Computed values

Ti2Rh9Sn [P4/mmm, no. 123] by r²SCAN => σ_abs/V for a small spherical nanoparticle in water at λ = 400–700 nm 7.9 μm²/μm³, σ_abs/V for a small spherical nanoparticle in water at λ = 700–1350 nm 2.8 μm²/μm³
YNi3Sn2 [P-62m, no. 189] by r²SCAN => σ_abs/V for a small spherical nanoparticle in water at λ = 400–700 nm 20 μm²/μm³, σ_abs/V for a small spherical nanoparticle in water at λ = 700–1350 nm 6.7 μm²/μm³
La2Ru2Si2C [C2/m] by r²SCAN => σ_abs/V for a small spherical nanoparticle in water at λ = 400–700 nm 13 μm²/μm³, σ_abs/V for a small spherical nanoparticle in water at λ = 700–1350 nm 5.8 μm²/μm³
RhPt3 [P4/mmm, no. 123] by r²SCAN => σ_abs/V for a small spherical nanoparticle in water at λ = 400–700 nm 9.8 μm²/μm³, σ_abs/V for a small spherical nanoparticle in water at λ = 700–1350 nm 1.9 μm²/μm³
BaPdCuSi2 [I-4m2, no. 119] by r²SCAN => σ_abs/V for a small spherical nanoparticle in water at λ = 400–700 nm 24 μm²/μm³, σ_abs/V for a small spherical nanoparticle in water at λ = 700–1350 nm 7.8 μm²/μm³
AgSnTe3 [C2/m] by r2SCAN+rVV10 => σ_abs/V for a small spherical nanoparticle in water at λ = 400–700 nm 16 μm²/μm³, σ_abs/V for a small spherical nanoparticle in water at λ = 700–1350 nm 4.8 μm²/μm³
HgInF [P4/nmm, no. 129] by r²SCAN => σ_abs/V for a small spherical nanoparticle in water at λ = 400–700 nm 8.4 μm²/μm³, σ_abs/V for a small spherical nanoparticle in water at λ = 700–1350 nm 2.1 μm²/μm³
Ti4Nb4Ru [Fmmm, no. 69] by r²SCAN => σ_abs/V for a small spherical nanoparticle in water at λ = 400–700 nm 12 μm²/μm³, σ_abs/V for a small spherical nanoparticle in water at λ = 700–1350 nm 3.8 μm²/μm³
CaLaIn2 [I4/mmm, no. 139] by r²SCAN => σ_abs/V for a small spherical nanoparticle in water at λ = 400–700 nm 21 μm²/μm³, σ_abs/V for a small spherical nanoparticle in water at λ = 700–1350 nm 5.4 μm²/μm³
In4SbSe3 [I4/mmm, no. 139] by r2SCAN+rVV10 => σ_abs/V for a small spherical nanoparticle in water at λ = 400–700 nm 13 μm²/μm³, σ_abs/V for a small spherical nanoparticle in water at λ = 700–1350 nm 12 μm²/μm³
BaAuZn11 [C2/m, no. 12] by r²SCAN => σ_abs/V for a small spherical nanoparticle in water at λ = 400–700 nm 10 μm²/μm³, σ_abs/V for a small spherical nanoparticle in water at λ = 700–1350 nm 2.6 μm²/μm³
La2PdAgSb4 [P-4m2, no. 115] by r2SCAN+rVV10 => σ_abs/V for a small spherical nanoparticle in water at λ = 400–700 nm 17 μm²/μm³, σ_abs/V for a small spherical nanoparticle in water at λ = 700–1350 nm 8.7 μm²/μm³
Sc2Pt2InGa3 [Cm, no. 8] by r²SCAN => σ_abs/V for a small spherical nanoparticle in water at λ = 400–700 nm 15 μm²/μm³, σ_abs/V for a small spherical nanoparticle in water at λ = 700–1350 nm 5.4 μm²/μm³
Ba2Au6InGe [C2/m, no. 12] by r²SCAN => σ_abs/V for a small spherical nanoparticle in water at λ = 400–700 nm 27 μm²/μm³, σ_abs/V for a small spherical nanoparticle in water at λ = 700–1350 nm 4.7 μm²/μm³
W3B2 [P4/mbm, no. 127] by r²SCAN => σ_abs/V for a small spherical nanoparticle in water at λ = 400–700 nm 15 μm²/μm³, σ_abs/V for a small spherical nanoparticle in water at λ = 700–1350 nm 3.1 μm²/μm³
Pd6Ga2Al [P42/mnm, no. 136] by r²SCAN => σ_abs/V for a small spherical nanoparticle in water at λ = 400–700 nm 24 μm²/μm³, σ_abs/V for a small spherical nanoparticle in water at λ = 700–1350 nm 4.5 μm²/μm³